Simulation summary

compound; space group; case; measured; method; remark; result
antiperovskite Mn4N; Pm-3m; +0.5% uniaxial strain along [001]; unstrained Mn4N (Pm-3m): saturation moment per atom 0.192 μB (0 K); PBEsol; doubtful; net spin moment 0.31 μ_B/atom
trigonal ordered In₀.₅Al₀.₅N; P3m1; +1.6% uniaxial strain along [1-100]; In0.5Al0.5N (alloy, wurtzite, P63mc): optical gap 2.56 eV (film, sputtered on sapphire, degenerate n-type 10^20-10^21 cm-3, Burstein-Moss shifted); DD-r2SCANH; -; computed band-gap energy 2.36 eV
Mg2LiTlSe4; Cm; -; -; RS-DDH; -; computed band-gap energy 1.64 eV
trigonal Al₂BP₃; P3m1; -; -; evGW0@r2SCAN; -; computed band-gap energy 1.99 eV
tetragonal CdSr₂O₃; I4/mmm; -; -; PBEsol; -; V/N 15.6 Å³/atom
tetragonal B₂PAs; P4̄m2; at 16 GPa; -; DSH; -; computed band-gap energy 1.74 eV
tetragonal ordered WVGe₁.₅Si₂.₅; P4mm; -; -; r2SCAN; -; "mass density 8.400 g cm⁻³; mean nearest-neighbor separation 2.566 angstrom; a-axis lattice constant 4.545 angstrom; c lattice constant 7.922 angstrom; mean distance between the vanadium site and the 10 closest atoms 2.596 angstrom"
chalcopyrite-type ZnGeP₂; -; +1% biaxial strain in the (110) plane; -; r2SCAN; -; "strain energy 2.310 meV/atom; average in-plane normal stress (+ tensile, − compressive) 1.835 GPa"
triclinic ordered ZrS₀.₅Te₁.₂₅Se₀.₂₅; P1; -; -; HSE06+D3(BJ); doubtful: it includes the strain energy of another functional's geometry; enthalpy of formation -1.28 eV atom⁻¹
tetragonal CuNa₅O₂Te; P4/mmm; -; -; PBEsol; -; enthalpy of formation -1.08 eV atom⁻¹
Pt2AlGaGe2; P-4m2; -; -; PET-MAD-S 1.6 (machine-learned potential); -; "highest Γ-point phonon frequency of the simulation cell 282.8 cm⁻¹; E_mix (ref. PtAlGe and PtGaGe, both F4̄3m) 0.257 meV/atom"
trigonal Sc₂C; P3̄m1; -; -; r2SCAN; -; "density of states within about 0.2 eV of the Fermi energy 0.776 states/eV per atom; ⟨vF⟩ 2.203 10⁵ m/s"
In3Al3Sb2As4; P3m1; -2% biaxial strain in the (11-20) plane; -; HSE06; -; V/N 27.0 Å³/atom
TiSi2C3; P3m1; -; -; WC; doubtful; electron effective mass 0.99 m0
trigonal AlNbTiC; P3̄m1; -; -; r2SCAN+SOC; -; enthalpy of formation -0.73 eV atom⁻¹
tetragonal PtNiCa₂N; P4/mmm; -; -; PBEsol; -; "density of states within about 0.2 eV of the Fermi energy 0.409 states/eV per atom; G_VRH 50.66 GPa; E_VRH 129.2 GPa; single-crystal elastic constant C11 155.6 GPa; single-crystal elastic constant C12 37.79 GPa; single-crystal elastic constant C13 50.71 GPa"
hcp Cu; P63/mmc; -; -; r2SCAN; without LO-TO splitting; top zone-centre optical mode 255 cm⁻¹
alpha-MgH₂; -; at 3 GPa; "MgH2 (P42/mnm) at ambient pressure: density 1.45 g/cm³; MgH2 (α, rutile type, P42/mnm) at ambient pressure: a = 4.503, c = 3.012 Å"; r2SCAN; -; "a-axis lattice constant 4.381 angstrom; c lattice constant 2.958 angstrom; mass density 1.540 g cm⁻³; mean nearest-neighbor separation 1.887 angstrom; d_min(Mg–first shell) 1.887 angstrom; maximum distance from Mg to its first-shell neighbors 1.912 angstrom"
hexagonal CdScNaH₆; P6̄; -; -; HSE06; -; "mass density 3.423 g cm⁻³; mean nearest-neighbor separation 1.983 angstrom; a-axis lattice constant 5.675 angstrom; c lattice constant 3.242 angstrom; average distance from the H site to its first coordination shell 2.369 angstrom"
Ga2AlBAs4; P-42m; -; -; PBEsol; -; incompressibility 82 GPa
monoclinic FeRe₂MnB₄; Pm; -; -; PBEsol; -; net spin moment 0.37 μ_B/atom
tetragonal Cu₂Au₅Hg; I4/mmm; -; -; MACE-MPA-0 (machine-learned potential); -; V/N 17.1 Å³/atom
orthorhombic Ta₂ZrC₂; Immm; -; -; SCAN+rVV10; -; density of states within about 0.2 eV of the Fermi energy 0.294 states/eV per atom
Ag2CdSe4; I41/a; -; -; r2SCAN; -; lowest optical phonon frequency at Γ (imaginary shown as negative) 26.90 cm⁻¹